DFT results

Calculations on trigonal Li2CeP2 [P-3m1] with r2SCAN meta-GGA yield a r2SCAN band gap without spin-orbit coupling of 0.92 eV. With r2SCAN+U, we obtain for monoclinic Cs2U3TaO12 [C2/m] an electron effective mass along [010] of 12 m_0. Calculations on CaLa2O2 [I4/mmm] with r2SCAN+rVV10 yield an optical dielectric constant (real part, 633 nm) of -1.2 and an imaginary part of the dielectric constant at a wavelength of 633 nm of 3.3. Calculations on monoclinic SiTeCl [C2/m] with r2SCAN+rVV10 yield a VBM-referenced center of mass of the occupied Cl 3p partial DOS of -3.93 eV. With r2SCAN+rVV10, we obtain for triclinic SrH4P2O6 [P-1] a V_zz at the Sr nucleus of -5.42 ×10²¹ V/m², an EFG asymmetry (Sr) of 0.79, an unsigned quadrupole coupling constant (QCC) of Sr of 40.0 MHz and a highest-frequency Sr NQR line of 6.31 MHz. Calculations on rhombohedral K4ThPu3S8 [R-3m] with r2SCAN+rVV10 yield a calculated total gap width in the non-metallic spin channel of 3.16 eV. Calculations on orthorhombic MoRh2Pt [Ama2] with r2SCAN meta-GGA yield an interband ε_2 at 0.5 eV of 111, an interband ε_2 at 0.75 eV of 63, an interband ε_2 at 1 eV of 55, an interband ε_2 at 1.25 eV of 49, an interband ε_2 at 1.5 eV of 47 and an interband ε_2 at 2 eV of 50. Calculations on tetragonal TiTaCo2Ir2Zn2 [P-4m2] with r2SCAN meta-GGA (remark: metallic, and in good metals electrons carry most of the heat) yield a B/G of 2.80, a longitudinal wave speed c_L of 4.91 km s⁻¹, a sound velocity v_T (shear mode) of 2.41 km s⁻¹, a Debye-averaged speed of sound of 2.71 km s⁻¹, a characteristic Debye temperature Θ of 337 K and a minimum lattice thermal conductivity κ_min of 0.95 W m-1 K-1. With r2SCAN meta-GGA, we obtain for HfPt2Au [Pmmn] a spectral reflectance R(λ) at 450 nm of 49 %, a spectral reflectance R(λ) at 550 nm of 49 %, a spectral reflectance R(λ) at 633 nm of 52 % and a spectral reflectance R(λ) at 650 nm of 52 %. Calculations on monoclinic La2BiO5 [C2] with r2SCAN meta-GGA yield a single-crystal elastic constant C44 of 23.9 GPa, a single-crystal elastic constant C55 of 42.0 GPa, a single-crystal elastic constant C66 of 27.3 GPa, a single-crystal elastic constant C15 of -4.2 GPa, a single-crystal elastic constant C25 of -2.1 GPa and a single-crystal elastic constant C35 of -10.4 GPa. With r2SCAN meta-GGA, we obtain for orthorhombic ScMgSn [Pnma] a PDOS(E_F) of scandium 3d orbitals per eV per atom of Sc of 1.25, a PDOS(E_F) of tin 5s orbitals per eV per atom of Sn of 0.011 and a PDOS(E_F) of tin 5p orbitals per eV per atom of Sn of 0.11. With r2SCAN meta-GGA, we obtain for triclinic Rb2B4O7 [P-1] a mean net atomic charge of Rb from Bader analysis of 0.89 e, a mean net atomic charge of B from Bader analysis of 2.42 e and a mean net atomic charge of O from Bader analysis of -1.64 e.